DFT results

Crystal & Case & Method & Remark & Result \\
\hline
Ta(CH$_3$O)$_3$(NH)(ads) → Ta(CH$_3$O)$_2$(NH)(ads) + CH$_3$O(ads) on ε-TaN(10$\bar{1}$1) (N termination) & - & RPBE//rev-vdW-DF2 & - & forward activation barrier from the adsorbed reactant 0.43 eV \\
loss of one H atom from adsorbed CH3C(CH)N to the Co(0001) surface, leaving CH3C(C)N* and H* & - & r²SCAN+rVV10//rev-vdW-DF2 & the same calculation in rev-vdW-DF2 missed its lab check & forward activation barrier from the adsorbed reactant 0.91 eV \\
transfer of one hydrogen atom from NH$_3$* to the surface, leaving NH$_2$*, on Ru(0001) initially covered with 1.9 Cp rings/nm² & 1.59 nm² of surface per periodic cell & optB88-vdW//rev-vdW-DF2 & the same calculation in rev-vdW-DF2 missed its lab check on clean surfaces' barriers & forward activation barrier from the adsorbed reactant 1.12 eV; reverse reaction barrier with respect to separately adsorbed products 1.46 eV \\
reaction Rh(Me-amd)(CO)* → Rh(CO)* + Me-amd* on Rh(111) & Me-amd: N,N'-dimethylacetamidinate & r²SCAN+rVV10//rev-vdW-DF2 & the same calculation in rev-vdW-DF2 missed its lab check; the slab's lower magnetic state isn't used & forward activation barrier from the adsorbed reactant 0.62 eV \\
elementary step AlClF$_2$* → AlF$_2$* + Cl* at the Al/Ni-terminated (110) surface of NiAl & - & RPBE//rev-vdW-DF2 & the saddle has no imaginary mode on a rigid slab & forward activation barrier from the adsorbed reactant 0.67 eV; transition-state energy referenced to the vapour-phase reactant -0.48 eV \\
WCl* dissociation to W* and Cl* on the Si-terminated (112) surface of tetragonal WSi$_2$ & - & rev-vdW-DF2 & this method missed its lab check & forward activation barrier from the adsorbed reactant 1.38 eV \\
the reaction CH3OH* → CH2OH* + H* on Mo(110) precovered with 6.2 Br per nm² & 1.12 nm² cell & r²SCAN+rVV10//rev-vdW-DF2 & the same calculation in rev-vdW-DF2 missed its lab check on clean surfaces' barriers & forward activation barrier from the adsorbed reactant 1.04 eV; reverse reaction barrier with respect to separately adsorbed products 1.11 eV; transition-state destabilisation relative to the clean surface, both energies referenced to the gas (positive = less stable) 0.36 eV \\
elementary step *Al(N(CH$_3$)$_2$)3Cl → *Al(N(CH$_3$)$_2$)3 + *Cl over the Al-terminated Al$_3$Ta (110) facet & - & rev-vdW-DF2 & this method missed its lab check & forward activation barrier from the adsorbed reactant 0.74 eV \\